DFT results

| crystal | symmetry | case | theory | remark | result |
|---|---|---|---|---|---|
| hexagonal Ru | P63/mmc, no. 194 | Nb_Ru at the (0001) I2 stacking fault | r2SCAN | not checked against measurements | E_seg at the site nearest the fault plane, negative for binding -0.265 eV |
| hexagonal SiC | P63mc, no. 186 | As_C at the (4,4) quadruple Shockley stacking fault (4SSF) on (0001), 4H stacking, Zhdanov indices ordered towards the Si face, total charge +1 e | r²SCAN (VASP) | not checked against measurements; uncertain by about 0.01 eV from the potential step across the fault | energy change on moving the guest from a bulk cubic site on its lower-energy side of the polar fault to the site nearest the fault plane (negative if bound) 0.129 eV; energy change on moving the guest from a bulk cubic site on its lower-energy side of the polar fault to the lowest-energy site near the fault (negative if bound) 0.106 eV |